{"compound": "*CH₃C(CH)N → *CH₂C(CH)N + *H on CoSi₂(111) (Si-terminated)", "method": "harmonic transition-state theory on RPBE//rev-vdW-DF2", "log10 of the forward rate constant in s⁻¹ at 200 °C": 0.1, "log10 of the forward rate constant in s⁻¹ at 300 °C": 2.2, "log10 of the forward rate constant in s⁻¹ at 400 °C": 3.7, "log10 of the backward rate constant in site⁻¹ s⁻¹ at 300 °C and unit coverages": 7.0}
{"compound": "gaseous SiH3(nPr)", "system": "name: propylsilane", "method": "ωB97M-V//ωB97X-D3(BJ)", "proportion of C 2p character in the vertically ionised molecular orbital [%]": 61, "proportion of H 1s character in the vertically ionised molecular orbital [%]": 18, "proportion of Si 3p character in the vertically ionised molecular orbital [%]": 18, "r_rms of the orbital vacated on vertical ionisation [Å]": 1.9}
{"compound": "Mo", "space_group": "Im3̄m, cubic", "system": "under (112)[1̄1̄1] shear, all other stress components relaxed", "method": "RPBE", "remark": "the same calculation in r2SCAN missed its lab check", "theoretical strength in shear τ_th (first local maximum of the Cauchy stress) [GPa]": 14.8}
{"compound": "Si(100)-(2×1), with one Br on each dimer atom", "system": "one impact of a neutral 5 eV H atom, incident along the normal, aimed at a point 0.1 Å from the highest Si atom, on a line that passes 0.77 Å from Br 2.1 Å above the top and 0.10 Å from Si at the top, slab at 0 K, depths below the host's highest atom, negative above it", "method": "r2SCAN molecular dynamics", "remark": "the total energy wasn't well conserved; one trajectory, not a mean", "ΔE_pot at 143.3 fs [eV]": 2.05}